Computed values

[OFR2] Zr4Ru7Si6 (Im-3m), Ta substituting for Zr, 1 in 8 (remark: doubtful: it includes the strain energy of another functional's geometry): energy of substitution = 1.24 eV
[r2SCAN] Pd5Ge (C2/m), Pt substituting for Pd (next to 2 Ge and 9 Pd), 1 in 30: energy of substitution = 0.11 eV